{"formula": "orthorhombic Mg2ZnHgSeTe3", "sg": "No. 39", "xc": "MACE-MPA-0 (machine-learned potential)", "formation enthalpy [eV/atom]": -0.66}
{"formula": "monoclinic ordered Ga0.25Al0.75P", "sg": "No. 9", "xc": "r²SCAN", "formation enthalpy [eV/atom]": -0.69}
{"formula": "monoclinic titanium molybdenum germanide TiMo3Ge8", "sg": "No. 6", "xc": "r²SCAN", "remark": "doubtful: it includes the strain energy of another functional's geometry", "formation enthalpy [eV/atom]": -0.16}
{"formula": "monoclinic ordered Hf0.75Ti0.25Se2", "sg": "No. 12", "xc": "PBE+D3(BJ)", "formation enthalpy [eV/atom]": -1.27}
{"formula": "Ga4AlIn3O12", "sg": "R3", "xc": "LDA", "remark": "doubtful: it includes the strain energy of another functional's geometry", "formation enthalpy [eV/atom]": -2.22}
{"formula": "tetragonal hafnium tin oxide HfSnO4", "sg": "No. 113", "xc": "PBEsol", "remark": "doubtful: it includes the strain energy of another functional's geometry", "formation enthalpy [eV/atom]": -2.69}
{"formula": "rock-salt GdN", "xc": "SevenNet-l3i5 (machine-learned potential)", "formation enthalpy [eV/atom]": -1.61, "measured": "formation enthalpy = -331 kJ/mol (rock salt)"}
{"formula": "orthorhombic Hf4CN", "sg": "No. 65", "xc": "PBEsol", "formation enthalpy [eV/atom]": -1.05}
{"formula": "monoclinic hafnium zirconium nitride HfZr5N6", "sg": "No. 12", "xc": "PBE", "remark": "doubtful: it includes the strain energy of another functional's geometry", "formation enthalpy [eV/atom]": -1.75}
{"formula": "Ge4Te3Se", "sg": "R3m", "xc": "LDA", "formation enthalpy [eV/atom]": -0.09}
{"formula": "trigonal Ga8Te4SeS3", "sg": "No. 156", "xc": "PBEsol+D3(BJ)", "remark": "doubtful: it includes the strain energy of another functional's geometry", "formation enthalpy [eV/atom]": -0.41}
{"formula": "trigonal Ru2Co5Ge2Si2", "sg": "No. 156", "xc": "PBEsol", "formation enthalpy [eV/atom]": -0.21}
{"formula": "AgCu5Sn2", "sg": "Amm2", "xc": "PBE", "remark": "doubtful: it includes the strain energy of another functional's geometry", "formation enthalpy [eV/atom]": 0.05}
{"formula": "monoclinic Ga4N3Cl3", "sg": "No. 8", "case": "sheet, 1L nanosheet", "xc": "LDA", "remark": "doubtful: it includes the strain energy of another functional's geometry", "formation enthalpy [eV/atom]": -0.73}
{"formula": "Ba3SrBi2", "sg": "Immm", "xc": "PBE", "formation enthalpy [eV/atom]": -0.80}
{"formula": "monoclinic PdSeS", "sg": "No. 14", "xc": "TPSS", "remark": "doubtful: it includes the strain energy of another functional's geometry", "formation enthalpy [eV/atom]": -0.17}